Calculated properties

| Compound | Space group | Functional | Atomic volume [Å3/atom] |
|---|---|---|---|
| VRuNi2Si5 | Imm2 | SevenNet-l3i5 (machine-learned potential) | 14.1 |